DFT results

At the HSE06 on r2SCAN geometries level, a Ga atom (bonded to 4 O; 3.26 Å from the defect) at an O vacancy (charge +2; the missing O was bonded to 2 In, 1 Ga and 1 Zn; nearest metals Zn at 2.0 Å, In at 2.4 Å, Ga at 2.6 Å, In at 2.8 Å and Zn at 3.2 Å) in a-InGaZnO4 obtained at a quenching rate of 3 K ps⁻¹ (remark: such values missed their lab check; a learned potential made the glass) shows a C_Q (e²qQ/h) of ⁷¹Ga of 9.5 MHz.